With HSE06, we obtain for FrFe2Cl6 (C2) a calculated band gap of 1.7 eV.
Calculations on LaPdAl4 (Pmma) with r²SCAN yield a calculated band gap of 0.0 eV.
Calculations on Y7Ni3 (P63mc) with r²SCAN yield a calculated band gap of 0.0 eV.
With HSE06, we obtain for CsTiSe2S (P-1) a calculated band gap of 1.7 eV.